Calculated properties

[r2SCAN+rVV10] Rh2ZrS5 (C2/m, #12): formation enthalpy = -0.99 eV atom⁻¹
[r2SCAN+rVV10] Ru2P2Se (P2_1/c, #14): mean atomic volume = 15.2 A^3/atom
[DFT (r2SCAN)] SrAg3GaSe4 (Pnma): formation enthalpy = -0.76 eV atom⁻¹
[DFT (r2SCAN)] Pd4Ru5O12 (P2/m, #10): mean atomic volume = 11.3 A^3/atom
[hybrid DFT (HSE06)] Ti2SiO6 (P-31m, #162): calculated E_g = 2.73 eV
[r2SCAN+rVV10] MgWMo2Se6 (P1, #1): mean atomic volume = 21.1 A^3/atom
[r2SCAN+U] MnZrF8 (C2): modulus of rigidity = 13 GPa, modulus of elasticity in tension = 35 GPa
[DFT (r2SCAN)] CrTaO4 (chromium(III) tantalate) (Pmmm, #47): formation enthalpy = -2.66 eV atom⁻¹
[r2SCAN+Gutzwiller] ThCo2Si2 (I4/mmm): quasiparticle mass renormalisation m*/m_DFT within the Gutzwiller approximation (GA) = 1.14, Gutzwiller rms local moment √⟨m_z²⟩ at the most magnetic site = 1.28 Bohr magnetons
[DFT (r2SCAN)] Mg5Sn3Ge2P10 (Pna21): calculated E_g = 1.74 eV
[DFT (r2SCAN)] SrCuTiS3 (Cmcm, #63) (remark: the magnetic order is undecided): maximum on-site magnetic moment = 0.83 Bohr magnetons, spontaneous magnetization = 0.00 T, energetic preference for ferromagnetism over the lowest-lying alternative ordering = 0.0 meV per magnetic atom
[r2SCAN+rVV10] GeTeS (I4/mmm): mean atomic volume = 27.2 A^3/atom